At the r2SCAN level, Rb₂NiAs₂ (Cmcm) shows a calculated minimum vertical band gap of 0.484 eV.
According to HSE06, a neutral H vacancy (VH) in lithium hydrogen selenide (Cc) (cell size N_atoms = 72) has a calculated largest eigenvalue gap in the neighborhood of the Fermi level of 2.634 eV, a calculated HOMO-LUMO gap of 1.185 eV, a total spin magnetic moment of the cell of 1 μ_B and a maximum local spin moment of 0.569 μ_B.
According to r2SCAN, the (1 1 0) WPt₂Ge₃ surface (Pmc2₁) (10.1-Å-thick slab) has a mean nearest-neighbor separation of 2.484 Å, a slab thickness between the outermost nuclei of 9.944 Å and a shortest nearest-neighbor distance of 2.455 Å.
According to r2SCAN, a neutral O vacancy (VO) (5-fold site) in Ba₃LaFe₂O₉ (P-3m1) (cell size N_atoms = 30) has a near-Fermi-level density of states (DOS, window half-width ≈ 0.4 eV) of 0.069 states/eV per atom, a spin polarisation in the vicinity of the Fermi level of 79.23 %, a total spin magnetic moment of the cell of 16 μ_B and a maximum local spin moment of 3.186 μ_B.